Computed values

Task: estimate the PBE+U result for Ba2CrP2O9 in P21/m.
Answer: largest local spin magnetic moment μ_spin 2.240 μ_B